Computed values

Q: What does r²SCAN give for the (201) surface of BaPtSi in P213?
A: The work function is 3.1 eV.

Q: What does r²SCAN give for a hydrogen interstitial (Hᵢ) in Sn₆InBiTe₈ in R3m (remark: may include the filling of a band)?
A: The E_b of one added H atom is -0.90 eV.

Q: What does the study of a defect (r²SCAN+rVV10, against HSE06's band edges, with one trapped carrier's self-interaction removed) give for arsenic at the selenium position (AsSe) in Be₃CdSe₄ in Pna2₁?
A: The defect formation energy E_f (E_F at midgap, most favorable chemical potentials) is 0.29 eV.

Q: What does the study of a defect (r²SCAN, against HSE06's band edges) give for silicon at the phosphorus position (SiP) in CaSrPI in R3m?
A: The defect formation energy E_f (E_F at midgap, most favorable chemical potentials) is 1.14 eV.